Calculated properties

Formula	Symmetry	System	Theory	Shortest C-Cu interatomic distance [Å]
Cu	Fm-3m	Ir_Cu + C_i defect complex, cell with 108 lattice sites, defect–defect distance 3.16 Å, 3 bridging host atoms, C 6-fold coordinated to Cu	r2SCAN	1.91